N on Si's site with added H near the interface of SiO2 on Si0.75Ge0.25(001) strained to Si, depth in Si<sub>0.75</sub>Ge<sub>0.25</sub> = 3.8 Å, relative to interface 1 / TASK (remark: one site in one model; shallow levels aren't counted; the passivant doesn't stay bonded at the defect) / stable charge state q for E<sub>F</sub> anywhere in the Si<sub>0.75</sub>Ge<sub>0.25</sub> band gap: 0.00 e